Calculated properties

MS-PBEl gives the (010) face of TiV2C2 (titanium vanadium carbide) (space group No. 71) (8.0 Å film) a computed band gap of 0.00 eV.
HISS gives a (110) surface slab of RuPdGa2 intermetallic (about 9 Å thick, with Sn for the outermost Ga) a computed band gap of 0.00 eV.
HSE06 hybrid DFT predicts that KZrO3 (potassium zirconium oxide) (space group No. 12) (remark: doubtful: two programs disagree under PBEsol) has a computed band gap of 4.88 eV.
HISS gives the (010) surface of In4HgTe3 (space group P2/c) (8.7 Å film) a computed band gap of 0.00 eV.